First-principles data

[GGA-PBEsol] Y3Co2Sn3 in P-1, lead incorporated on the tin sublattice (Pb(Sn)) (3-fold site), 1-in-12 replacement: energy of substitution = 0.81 eV
[HSE06] Pd3Ni3Ag2Sn4 in P2/m, neutral vacancy on the nickel sublattice (V(Ni)) (11-fold site), supercell of 24 atoms: DOS within ~0.4 eV of E_F = 0.268 states/eV per atom
[GGA-PBEsol] Cs2PbCd2Se4 in C2/m: ΔH_f = -0.82 eV per atom
[r²SCAN] Li2PbF6 (lithium hexafluoroplumbate(IV)) in P-31m, (11-20) facet, slab thickness = 10.1 Å: ionization potential (IP) = 8.12 eV
[r²SCAN] Hf4GaC2Te in Amm2: V/N = 16.8 A^3/atom
[evGW0@r²SCAN] Mo2STe3 in Pmn21: theoretical E_gap = 0.96 eV
[r²SCAN] Zn3Se2Te in I-4m2, (100) surface, 8.2 Å film: surface formation energy = 0.35 J/m^2
[HSE06] Nb6Ni7 mu phase, (10-11) facet, slab thickness = 12.4 Å (remark: doubtful: it includes the strain energy of another functional's geometry): surface formation energy = 2.65 J/m^2
[r²SCAN] LaMn2BSi2 in P4/mmm, aluminum incorporated on the silicon sublattice (Al(Si)), 1-in-8 replacement (remark: doubtful): DOS within ~0.4 eV of E_F = 0.370 states/eV per atom, spin polarization near E_F = -0.75 %, cell spin magnetic moment = 7.624 μB
[r²SCAN] PdNiGe in P-62m, (10-10) facet, slab thickness = 21.5 Å: mean nearest-neighbour distance = 2.404 angstrom, extent of the slab's atomic coordinates along the surface normal = 20.14 angstrom, min. internuclear distance = 2.319 angstrom
[GGA-PBEsol] Mn2Fe5Ni7 in P4/mmm, cobalt incorporated on the nickel sublattice (Co(Ni)) (site 1 of 4), dopant: Co, 14.3%: length of lattice vector a = 2.450 angstrom, c-axis lattice parameter = 24.74 angstrom, avg. dopant–NN distance (12 neighbors) = 2.436 angstrom, ΔV/V (per-atom volumes) = -0.693 %
[MS1] C14 HfMn2 in P63/mmc: DOS within ~0.4 eV of E_F = 0.853 states/eV per atom, spin polarization near E_F = -2.83 %, highest spin moment of any atom = 2.639 μB
[r²SCAN] Nb3N in Pnma, zirconium incorporated on the niobium sublattice (Zr(Nb)) (14-fold site), 1-in-24 replacement: DOS within ~0.4 eV of E_F = 0.502 states/eV per atom
[HSE06] Ge2N2O in Cm, tungsten incorporated on the germanium sublattice (W(Ge)), 1-in-12 replacement: energy of substitution = 1.76 eV
[r²SCAN] CuIn2Se3Cl in P1, neutral vacancy on the chlorine sublattice (V(Cl)), supercell of 35 atoms: average outward displacement of the defect's nearest neighbors = -0.695 angstrom, maximum atomic displacement in the host lattice = 0.743 angstrom
[r²SCAN+D3(BJ)-ATM] LiSc2NbO6 in R3, tungsten incorporated on the niobium sublattice (W(Nb)), 1-in-4 replacement (remark: doubtful: differences from other cells or methods may come from unequal k-meshes, smearings or other settings): highest spin moment of any atom = 0.406 μB
[r²SCAN] KTl2TaSe4 in I-42m, neutral thallium antisite on the tantalum site (Tl(Ta)), 32-atom supercell, referenced to the pure elements: formation energy = 4.42 eV
[HSE06] Lu2Si2O7 in C2/m, Rh substituting for Si, 16.7% Rh: length of lattice vector a = 6.698 angstrom, lattice parameter b = 8.901 angstrom, c-axis lattice parameter = 4.869 angstrom, avg. dopant–NN distance (4 neighbors) = 1.880 angstrom, ΔV/V (per-atom volumes) = 2.437 %
[HSE06] Sc3InBi2O4 in Amm2: theoretical E_gap = 0.00 eV
[optPBE-vdW] K2CuP in Cmcm, nickel incorporated on the copper sublattice (Ni(Cu)), 1-in-8 replacement: cell spin magnetic moment = 1 μB, highest spin moment of any atom = 0.605 μB
[HSE06] Y6As2PTe3 in P-1, chlorine incorporated on the tellurium sublattice (Cl(Te)) (site 2 of 2), 1-in-9 replacement: energy of substitution = 0.32 eV
[r²SCAN] InGaAl2O6 in R3m, germanium incorporated on the gallium sublattice (Ge(Ga)), 1-in-4 replacement: energy of substitution = 2.74 eV
[MACE-MPA-0 (machine-learned potential)] Ca2Zn3InGa4 in C222, sodium incorporated on the calcium sublattice (Na(Ca)), 1-in-6 replacement: energy of substitution = 1.26 eV
[GGA-PBEsol] Mn5O8 in R-3m, nitrogen incorporated on the oxygen sublattice (N(O)) (3-fold site), 1-in-16 replacement: energy of substitution = 3.17 eV
[GGA-PBEsol] Si4C3Ge in Pmc21, (1 1 0) facet, slab thickness = 8.6 Å: E_vac − E_CBM = 4.27 eV
[r²SCAN] TaNbNi2Al4 in Cm: DOS within ~0.4 eV of E_F = 0.711 states/eV per atom
[HSE12s] WNi3Zn2 in P4/mmm, (110) surface, 7.5 Å film: work function Φ = 4.47 eV
[r²SCAN+rVV10] RbMnO4 in Pnma, Re substituting for Mn, 1 in 4: energy of substitution = -2.44 eV
[GGA-PBEsol] La3B2N4, slab model of the (100) surface, thickness ~7 Å, Ce replacing the outermost La atoms: work function Φ = 2.81 eV
[LDA] CsRbO in R3m, (11-20) facet, slab thickness = 4.1 Å: theoretical minimum direct energy gap = 0.788 eV
[HISS] β-Ge3N4 in P63/m, Ta substituting for Ge, 1 in 12: theoretical widest band gap in the vicinity of the Fermi level = 3.070 eV, theoretical highest occupied to lowest unoccupied eigenvalue gap = 0.927 eV, cell spin magnetic moment = 1 μB, highest spin moment of any atom = 0.399 μB
[MACE-MPA-0 (machine-learned potential)] BaSr2Al2SnO9 in P-3m1: ΔH_f = -2.58 eV per atom